DFT results

When MgZnSeTe (Pmm2, No. 25) is calculated with PBEsol, the mean atomic volume is 27.2 Å³/atom.